Simulation summary

r²SCAN gives an O atom (bonded to 3 In and 1 Ga; to 2 In and 1 Ga without the defect; 3.25 Å from the defect) at an O vacancy (charge +2; the missing O was bonded to 2 In and 1 Ga; nearest metals In at 2.6 Å, In at 2.6 Å, Zn at 2.8 Å, In at 2.9 Å and Ga at 3.1 Å) in amorphous InGaZnO4 cooled from the melt at 270 K/ps (remark: such values missed their lab check; a learned potential made the glass) a quadrupole coupling C_Q of ¹⁷O of 4.18 MHz and a field-gradient asymmetry η of 0.69.